DFT results

crystal, symmetry, theory, transverse speed of sound in a polycrystal [km/s], elastic Debye temperature [K]
RuMoCr, Imma, MACE-MPA-0 (machine-learned potential), 3.119, 435.6